Simulation summary

According to r2SCAN, a Ga atom (bonded to 4 O at 1.83 to 1.90 Å) (the 4th highest in coupling of 4 such) in low-density amorphous InGaZnO₄ (5.53 g/cm³) (defect-free, quenched sample 2) (remark: such values missed their lab check; a learned potential made the glass) has a ⁷¹Ga quadrupole coupling C_Q (eQV_zz/h) of -17.9 MHz and an asymmetry parameter η of the electric field gradient tensor of 0.76.